DFT results

compound	space group	case	method	remark	result
SnSi2Ge3	Imm2	(001) plane strained biaxially by +1.2%	DFT-PBE	-	energy relative to the unstrained cell 2.507 meV/atom; mean in-plane stress, positive in tension 1.352 GPa
SrLaGaO4 (strontium lanthanum gallate)	I4mm	(110) plane strained biaxially by +1.5%, remaining dimensions unchanged	PBE+D3	-	energy relative to the unstrained cell 5.814 meV/atom; mean in-plane stress, positive in tension 4.755 GPa
ordered Na0.5Li0.5Te	P63/mmc	(0001) plane strained biaxially by +1.5%, remaining dimensions unchanged	DFT-PBEsol	-	energy relative to the unstrained cell 2.044 meV/atom; mean in-plane stress, positive in tension 0.818 GPa
ordered Ta0.5Nb0.5O2	P21/c	uniaxial [100] strain of +1.5%	SevenNet-0 (machine-learned potential)	-	energy relative to the unstrained cell 1.071 meV/atom; uniaxial stress, positive in tension 1.860 GPa
C49 TiSi2	Cmcm	+2% uniaxial strain along [010], other dimensions held	MACE-MPA-0 (machine-learned potential)	-	energy relative to the unstrained cell 3.752 meV/atom; uniaxial stress, positive in tension 4.127 GPa
wurtzite gallium nitride	P63mc	(0001) plane strained biaxially by +3%	DFT (r2SCAN)	-	energy relative to the unstrained cell 27.27 meV/atom; mean in-plane stress, positive in tension 12.25 GPa
BaSrTi2O6 (BST50)	Cm	(010) plane strained biaxially by +1.6%	MACE-MPA-0 (machine-learned potential)	-	energy relative to the unstrained cell 5.493 meV/atom; mean in-plane stress, positive in tension 3.696 GPa
SbBr3 (antimony tribromide)	C2/m	uniaxial [100] strain of -1.6%	r2SCAN+D4	-	energy relative to the unstrained cell 0.668 meV/atom; uniaxial stress, positive in tension -0.335 GPa
IrPtNi2Si4	Pm	+1.2% biaxial strain in the (100) plane	MACE-MPA-0 (machine-learned potential)	-	energy relative to the unstrained cell 3.235 meV/atom; mean in-plane stress, positive in tension 3.149 GPa
VTiO3	R3c	(11-20) plane strained biaxially by -1.6%	DFT-PBE	doubtful	energy relative to the unstrained cell 0.941 meV/atom
NbTa2HfC4	I4/mmm	(110) plane strained biaxially by +1.5%	PET-MAD-S 1.6 (machine-learned potential)	-	energy relative to the unstrained cell 7.899 meV/atom; mean in-plane stress, positive in tension 7.260 GPa
SnGe2Se3	C2/m	(010) plane strained biaxially by +2.25%	DFT-PBE	-	energy relative to the unstrained cell 6.718 meV/atom; mean in-plane stress, positive in tension 1.755 GPa